Task: estimate the r2SCAN+rVV10 result for the reaction ZnEt2 → ZnEt* + Et* (dissociative adsorption) on uncovered Ta(110) surface (1.23 nm² surface cell).
Answer: QTAIM (Bader) charge of the reacting Ta atom at the transition state 0.39 e, QTAIM (Bader) charge of the reacting Zn atom at the transition state 0.26 e and QTAIM (Bader) charge of the reacting C atom at the transition state -0.46 e

Q: What does r2SCAN+rVV10 give for the reaction O-Ta(NtBu)(NEt2)2* + H2O → O-Ta(NtBu)(NEt2)(OH)* + HNEt2 (co-reactant's ligand exchange; following O-H* + Ta(NtBu)(NEt2)3 → O-Ta(NtBu)(NEt2)2* + HNEt2; the grafted Ta is bonded to one O and two OH of the surface) on hydroxylated α-Al2O3(0001), with 15.3 bridging OH per nm² (1.37 nm² cell) (remark: charges from the smooth valence density)?
A: The Bader charge Q_B (reacting Ta, TS) is 2.57 e, the Bader charge Q_B (reacting N, TS) is -1.28 e, the Bader charge Q_B (reacting O, TS) is -1.28 e and the Bader charge Q_B (reacting H, TS) is 0.56 e.